YAg2Al [Fm-3m, cubic]
functional: DFT (r2SCAN)
lattice parameter a: 6.800 angstrom
density: 7.005 g/cm^3
average nearest-neighbour interatomic distance: 2.945 angstrom

BeCu2Cl4 [I-42m], at 8 GPa
functional: hybrid DFT (HSE06)
lattice parameter a: 4.973 angstrom
density: 3.800 g/cm^3
average nearest-neighbour interatomic distance: 2.065 angstrom
shortest Cl nearest-neighbour distance: 1.989 angstrom
longest Cl–neighbour distance in the first coordination sphere: 2.257 angstrom
change in cell volume: -17.84 %

Sc3HfZr2P6 [C2/m, monoclinic]
functional: DFT (r2SCAN)
lattice parameter a: 6.466 angstrom
b-axis lattice constant: 11.19 angstrom
lattice parameter c: 6.495 angstrom
density: 5.107 g/cm^3
average nearest-neighbour interatomic distance: 2.634 angstrom
β (conventional cell): 109.4 deg

MoSi5C6 [P3m1, trigonal]
functional: DFT (r2SCAN)
lattice parameter a: 3.090 angstrom
lattice parameter c: 15.61 angstrom
density: 3.968 g/cm^3
average nearest-neighbour interatomic distance: 1.897 angstrom

Mg4PtPdGe2 [P-6m2, hexagonal]
functional: DFT (r2SCAN)
lattice parameter a: 4.383 angstrom
lattice parameter c: 8.514 angstrom
density: 6.377 g/cm^3
average nearest-neighbour interatomic distance: 2.680 angstrom

CdI2-type SiS2 [P-3m1], -0.5% uniaxial strain along [11-20]
functional: HSE06+D3
lattice parameter a: 3.256 angstrom
lattice parameter c: 5.971 angstrom
density: 2.802 g/cm^3
average nearest-neighbour interatomic distance: 2.283 angstrom
shortest S nearest-neighbour distance: 2.283 angstrom
longest S–neighbour distance in the first coordination sphere: 2.291 angstrom
experimental value: unstrained SiS2 (orthorhombic, Ibam): density 2.02 g/cm³

CsCl-type CsI [Pm-3m], at 2 GPa
functional: DFT (r2SCAN)
lattice parameter a: 4.433 angstrom
density: 4.953 g/cm^3
average nearest-neighbour interatomic distance: 3.839 angstrom
shortest Cs nearest-neighbour distance: 3.839 angstrom
longest Cs–neighbour distance in the first coordination sphere: 3.839 angstrom
change in cell volume: -11.31 %
experimental value: CsI (CsCl type, Pm-3m) at ambient pressure: a = 4.558 Å; CsI (Pm-3m) at ambient pressure: density 4.51 g/cm³ (298 K, unactivated)

Ag4TiTe4 [I-42m, tetragonal], ε_biax = -1.5% in the (110) plane
functional: DFT (r2SCAN)
lattice parameter a: 6.455 angstrom
lattice parameter c: 12.52 angstrom
density: 6.302 g/cm^3
average nearest-neighbour interatomic distance: 2.710 angstrom
shortest Te nearest-neighbour distance: 2.676 angstrom
longest Te–neighbour distance in the first coordination sphere: 2.855 angstrom

CaF2-type cobalt disilicide
functional: DFT (r2SCAN)
lattice parameter a: 5.315 angstrom
density: 5.092 g/cm^3
average nearest-neighbour interatomic distance: 2.301 angstrom
shortest Si nearest-neighbour distance: 2.301 angstrom
longest Si–neighbour distance in the first coordination sphere: 2.301 angstrom
experimental value: a = 5.37 Å (CaF2 type), density 4.94 g/cm³ (cubic, theoretical density)

LuMo5 [P4/mmm, tetragonal]
functional: DFT (r2SCAN)
lattice parameter a: 3.180 angstrom
lattice parameter c: 10.06 angstrom
density: 10.68 g/cm^3
average nearest-neighbour interatomic distance: 2.747 angstrom
shortest Mo nearest-neighbour distance: 2.684 angstrom
longest Mo–neighbour distance in the first coordination sphere: 3.180 angstrom

BaZn3In [I4mm, tetragonal]
functional: DFT-PBEsol
lattice parameter a: 4.632 angstrom
lattice parameter c: 10.72 angstrom
density: 6.471 g/cm^3
average nearest-neighbour interatomic distance: 2.794 angstrom

ZnAlPS [R3m]
functional: DFT (r2SCAN)
lattice parameter a: 3.843 angstrom
lattice parameter c: 18.75 angstrom
density: 3.228 g/cm^3
average nearest-neighbour interatomic distance: 2.317 angstrom

CdInAsS [R3m, rhombohedral], +0.75% uniaxial strain parallel to [0001]
functional: hybrid DFT (HSE06)
lattice parameter a: 4.245 angstrom
lattice parameter c: 20.91 angstrom
density: 5.104 g/cm^3
average nearest-neighbour interatomic distance: 2.576 angstrom
shortest As nearest-neighbour distance: 2.603 angstrom
longest As–neighbour distance in the first coordination sphere: 2.639 angstrom

Al3PSb2 [I-4m2, tetragonal], ε_biax = -3% in the (001) plane
functional: DFT (r2SCAN)
lattice parameter a: 4.077 angstrom
lattice parameter c: 18.32 angstrom
density: 3.877 g/cm^3
average nearest-neighbour interatomic distance: 2.517 angstrom
shortest Al nearest-neighbour distance: 2.420 angstrom
longest Al–neighbour distance in the first coordination sphere: 2.616 angstrom

rock-salt magnesium telluride, ε_biax = +4.5% in the (111) plane
functional: DFT (r2SCAN)
lattice parameter a: 6.076 angstrom
density: 4.512 g/cm^3
average nearest-neighbour interatomic distance: 3.038 angstrom
shortest Mg nearest-neighbour distance: 3.038 angstrom
longest Mg–neighbour distance in the first coordination sphere: 3.038 angstrom
perpendicular strain ε_⊥ along the (111) normal: -2.498 %
experimental value: unstrained MgTe (hexagonal, P63mc): density 3.86 g/cm³

Cu2In2SSe3 [C2, monoclinic]
functional: DFT (r2SCAN)
lattice parameter a: 12.88 angstrom
b-axis lattice constant: 5.728 angstrom
lattice parameter c: 5.734 angstrom
density: 5.486 g/cm^3
average nearest-neighbour interatomic distance: 2.395 angstrom
β (conventional cell): 116.4 deg